Calculated properties

1. copper (Cu) in Fm-3m, silicon impurity atom on the (100) facet, (9 -1 1) vicinal slab, no reconstruction, steps ∥ [011], terraces 11.4 Å across, 1 Si/7.6 Å of step, Si-for-Cu substitution at the step edge: GGA-PBEsol (remark: converged only to about 0.04 eV) work function change relative to the clean surface 0.08 eV
2. elemental rhodium (Rh) in Fm-3m, nickel impurity atom on the (111) facet, vicinal (332) face without reconstruction, 12.3 Å terraces separated by close-packed B ledges (triangular microfacets), one ledge-attached Ni adatom per 8.0 Å of ledge: GGA-PBEsol (remark: converged only to about 0.04 eV) work function change relative to the clean surface 0.06 eV
3. elemental ruthenium (Ru) in P63/mmc, atomic nitrogen adsorbed on the (0001) surface, hcp-site N at the close-packed, square-faceted A step, with 2 N–Ru bond(s) to the step edge and 1 to the terrace, one N every 8.1 Å along the step, on unreconstructed vicinal (01-19) with alternating A and B steps an average of 10.5 Å apart: GGA-PBEsol (remark: converged only to about 0.04 eV) work function change relative to the clean surface 0.09 eV
4. molybdenum (Mo) in Im-3m, silver impurity atom on the (110) facet, (5 4 -1) vicinal slab, no reconstruction, steps ∥ [1-11], terraces 11.5 Å across, 1 Ag/8.1 Å of step, Ag-for-Mo substitution at the step edge: GGA-PBEsol (remark: converged only to about 0.04 eV) work function change relative to the clean surface 0.01 eV
5. metallic silver (Ag) in Fm-3m, atomic chlorine adsorbed on the (111) surface, step adsorption of Cl on unreconstructed Ag(557), A steps ({100} microfacets), 14.1 Å wide terraces, 1 Cl per 8.6 Å of step, binding to 2 Ag in the edge row: GGA-PBEsol (remark: converged only to about 0.04 eV) work function change relative to the clean surface 0.50 eV
6. platinum (Pt) in Fm-3m, silver impurity atom on the (111) facet, Ag dopant occupying a step-edge Pt lattice site, one dopant per 8.3 Å step length, non-reconstructed (332) vicinal slab, 12.8 Å terraces, close-packed B-step with a triangular microfacet: GGA-PBEsol (remark: converged only to about 0.04 eV) work function change relative to the clean surface -0.12 eV
7. nickel (Ni) in Fm-3m, gold impurity atom on the (111) facet, Au dopant occupying a step-edge Ni lattice site, one dopant per 7.3 Å step length, non-reconstructed (332) vicinal slab, 11.3 Å terraces, close-packed B-step with a triangular microfacet: GGA-PBEsol (remark: converged only to about 0.04 eV) work function change relative to the clean surface 0.05 eV
8. palladium (Pd) in Fm-3m, cadmium impurity atom on the (111) facet, Cd dopant occupying a step-edge Pd lattice site, one dopant per 8.2 Å step length, non-reconstructed (332) vicinal slab, 12.7 Å terraces, close-packed B-step with a triangular microfacet: GGA-PBEsol (remark: converged only to about 0.04 eV) work function change relative to the clean surface -0.10 eV